DFT results

Within r2SCAN+rVV10, the (010) surface plane of YHfNi2Al4 (space group Amm2, #38) (10.1 Å thick) is found to have a surface energy σ of 2.11 J m-2.
Within SCAN+rVV10, the (110) surface of Bi3InTe6 (space group Cmc21) (9.6 Å film) (remark: doubtful: it includes the strain energy of another functional's geometry) is found to have a surface energy σ of 0.10 J m-2.
The (100) surface plane of Pb3Sn2Se2Te3 (space group C2/m, #12) (12.7 Å thick) was studied in r2SCAN, where its surface energy σ equals 0.34 J m-2.
The (110) surface of Rb4GaI5 (space group I4) (15.9 Å film) was studied in r2SCAN, where its surface energy σ equals 0.15 J m-2.
The (100) surface plane of CaScPt2Al (space group I-4m2, #119) (12.5 Å thick) was studied in r2SCAN+SOC, where its surface energy σ equals 1.22 J m-2.
The (110) surface plane of Pd2NiAu (space group P4/mmm, #123) (5.9 Å thick) was studied in HSE12 (remark: doubtful: it includes the strain energy of another functional's geometry), where its surface energy σ equals 1.13 J m-2.
The (001) surface plane of KFeCl4 (space group P2_1/c, #14) (4.9 Å thick) was studied in HSE06, where its surface energy σ equals 0.04 J m-2.
Within HSE06, the (010) surface plane of Cd3SSe2 (space group Cc, #9) (12.7 Å thick) is found to have a surface energy σ of 0.35 J m-2.
Within PBEsol, the (11-20) surface of Mg2HgZnTe4 (space group P3m1) (4.5 Å film) is found to have a surface energy σ of 0.24 J m-2.
The (010) surface plane of AuBiO2 (space group P2_1/m, #11) (10.9 Å thick) was studied in r2SCAN, where its surface energy σ equals 0.45 J m-2.
Within PBEsol, the (11-20) surface plane of AgTlO2 (space group R-3m, #166) (8.6 Å thick) is found to have a surface energy σ of 0.58 J m-2.
The (110) surface plane of Y2SbTe (space group P4/mmm, #123) (18.3 Å thick) was studied in LDA (remark: doubtful: it includes the strain energy of another functional's geometry), where its surface energy σ equals 0.63 J m-2.
Within PBEsol, the (100) surface plane of Cs2HgClBr3 (space group Immm, #71) (5.4 Å thick) is found to have a surface energy σ of 0.11 J m-2.
The (010) surface plane of CaPb2Te3 (space group Immm, #71) (6.4 Å thick) was studied in HSE06, where its surface energy σ equals 0.16 J m-2.
The (110) surface plane of TiPdZn2 (space group F-43m, #216) (4.3 Å thick) was studied in PET-MAD-S 1.6 (machine-learned potential), where its surface energy σ equals 1.51 J m-2.
The (11-20) surface plane of KIrSe2 (space group R-3m, #166) (7.7 Å thick) was studied in r2SCAN, where its surface energy σ equals 0.79 J m-2.